DFT results

| Crystal | Case | Functional | Result |
|---|---|---|---|
| second intermediate in the aqueous cleavage of the Si-Si bond of SiH2(OH)-Si(SiH3)2GeH3 (a cluster model of SiGe) by HF2⁻ | 3 further explicit waters, etchant at 1 mol/L, associative path; at this point: with the bond broken and a new group on the center | ωB97M-V/SMD//B3LYP-D4 | intrinsic atomic orbital charge on the central Si 1.44 e; intrinsic atomic orbital charge on the leaving Si -0.50 e; Si-F Wiberg bond order (new bond) 0.60 |
| third transition state in the aqueous cleavage of the Si-Si bond of Si(OH)3-Si(SiH3)2GeH3 (a cluster model of SiGe) by OH⁻ | 3 further explicit waters, etchant at 1 mol/L, associative path; at this point: H transfer | ωB97M-V/SMD//B3LYP-D4 | intrinsic atomic orbital charge on the central Si 1.91 e; intrinsic atomic orbital charge on the leaving Si -0.30 e |
| the fourth transition state in the aqueous cleavage of the Si-Si bond of SiHF2-SiH3 (a cluster model of silicon) by HF2⁻ with NH4⁺ | 3 further explicit waters, etchant at 1 mol/L, its parts already together, associative path; at this point: 2 H transfers | ωB97M-V/SMD//B3LYP-D4 | intrinsic atomic orbital charge on the central Si 1.80 e; intrinsic atomic orbital charge on the leaving Si -0.14 e |
| second intermediate in the OH⁻-mediated aqueous cleavage of the Si-Si bond of the silicon model cluster Si(OH)3-SiH2F | 3 further explicit waters, etchant at 1 mol/L, associative path; at this point: with the bond broken and a new group on the center | ωB97M-V/SMD//B3LYP-D4 | intrinsic atomic orbital charge on the central Si 1.93 e; intrinsic atomic orbital charge on the leaving Si 0.26 e |
| second intermediate in the aqueous cleavage of the Si-H bond of SiH(GeH3)(OH)-H (a cluster model of SiGe) by OH⁻ | 3 further explicit waters, etchant at 1 mol/L, associative path; at this point: with the bond broken and a new group on the center | ωB97M-V/SMD//B3LYP-D4 | intrinsic atomic orbital charge on the central Si 1.26 e; intrinsic atomic orbital charge on the leaving H -0.51 e |
| third transition state (TS3) on the pathway in which OH⁻ attacks SiH(GeH3)(SiH3)-GeH3 (a cluster representing SiGe) in water and cleaves its Si–Ge bond | 3 further explicit waters, etchant at 1 mol/L, associative path; at this point: H transfer | ωB97M-V/SMD//B3LYP-D4 | intrinsic atomic orbital charge on the central Si 0.72 e; intrinsic atomic orbital charge on the leaving Ge -0.10 e |
| second intermediate (Int2) in aqueous F⁻ cleavage of the Si-Si bond in the Si(SiH3)(OH)2-SiH3 silicon cluster model | 1 further explicit water, etchant at 1 mol/L, associative path; at this point: with the bond broken and a new group on the center | ωB97M-V/SMD//B3LYP-D4 | intrinsic atomic orbital charge on the central Si 1.57 e; intrinsic atomic orbital charge on the leaving Si -0.27 e; Si-F Wiberg bond order (new bond) 0.58 |
| fourth transition state in the aqueous cleavage of the Si-Si bond of SiF3-Si(SiH3)2GeH3 (a cluster model of SiGe) by F⁻ | 3 further explicit waters, etchant at 1 mol/L, associative path; at this point: 2 H transfers | ωB97M-V/SMD//B3LYP-D4 | intrinsic atomic orbital charge on the central Si 2.07 e; intrinsic atomic orbital charge on the leaving Si -0.46 e |